Calculated properties

gaseous GaCl2(NEtMe), name: dichloro(ethylmethylamido)gallium
functional: B2GP-PLYP-D3(BJ)//ωB97X-D3(BJ)
VIE: 8.73 eV

gaseous Mg(OMe), name: methoxomagnesium
functional: PBE0-D3(BJ)//ωB97X-D3(BJ)
remark: not checked against measurements
VIE: 7.57 eV
adiabatic ionization energy: 7.50 eV
EA_v: 1.07 eV
adiabatic electron affinity (AEA): 1.17 eV
anion vertical electron detachment energy (VEDE): 1.20 eV

gaseous AlH2(NHMe), name: dihydrido(methylamido)aluminium
functional: r2SCAN-D4//ωB97X-D3(BJ)
remark: this method's mean absolute error is over its lab check's limit
VIE: 8.99 eV

gaseous CrF, name: chromium monofluoride
functional: B2GP-PLYP-D3(BJ)//ωB97X-D3(BJ)
remark: not checked against measurements
VIE: 8.01 eV
adiabatic ionization energy: 7.92 eV
EA_v: 0.86 eV
adiabatic electron affinity (AEA): 0.87 eV
anion vertical electron detachment energy (VEDE): 0.92 eV